Simulation summary

Ti2Pd2Co2ZnAl (P-4m2) | hybrid DFT (HSE06) | computed Eg 0.0 eV
ReSnSe4 (C2/m) | r2SCAN+rVV10 | average Re-site bond length (6 nearest neighbors) 2.554 Å